Calculated properties

DD-PBE0 run on low-density amorphous InGaZnO4 (5.53 g/cm³) with one O atom replaced by F, at E_F = E_CBM, against ½F2 and ½O2 (remark: a learned potential made the glass; not checked against measurements) finished: standard deviation of the formation energy over sites, charge state +1 = 0.41 eV